BaSrHfSnO6 (P2/m) by GGA-PBEsol => harmonic mean of the directional hole effective masses 1.128 m0
C15 ZrFe2, point defect Ta_Zr, 12.5% Ta doping by GGA-PBEsol => N(E) within ~0.4 eV of E_F 0.985 states/eV per atom, degree of spin polarisation around E_F -14.85 %, total magnetization of the cell 23.7 Bohr magnetons, largest local spin magnetic moment μ_spin 1.739 Bohr magnetons